{"compound": "PtZrTaNbS₈", "space_group": "P2/m, #10", "method": "PBE+D3(BJ)", "heat of formation [eV atom⁻¹]": -1.0}
{"compound": "matlockite-type BaFCl", "space_group": "P4/nmm", "method": "HSE06@PBE", "calculated band-gap energy [eV]": 6.9}
{"compound": "MoSeTe", "system": "sheet, +0.5% biaxial strain in its plane", "method": "DFT (PBE)", "remark": "doubtful", "E_vac − E_CBM [eV]": 4.3}
{"compound": "Hf₂ZrSiO₈", "space_group": "Cm, #8", "method": "GLLB-SC", "direction-averaged hole mass mh (harmonic mean) [mₑ]": 3.342}
{"compound": "In₂TeSe", "space_group": "R3m, #160", "method": "GW (G₀W₀@PBE)", "remark": "doubtful: the result may have an error that comes from the set-up or the analysis", "calculated smallest valence-to-conduction band gap at the same k-point [eV]": 0.193}
{"compound": "OsBC", "space_group": "P-6m2, #187", "system": "at the lattice parameters of MnBC", "method": "DFT (PBE)", "calculated band-gap energy [eV]": 0.0}
{"compound": "In₂GaAlN₄", "space_group": "Cm, #8", "system": "uniaxial strain ε = -2% along [100]", "method": "BLYP+D3(BJ)", "calculated smallest valence-to-conduction band gap at the same k-point [eV]": 0.937}
{"compound": "ReSeTe", "space_group": "P-3m1, #164", "method": "PBE+D3(BJ)", "remark": "doubtful", "cell parameter along the c axis [angstrom]": 13.40}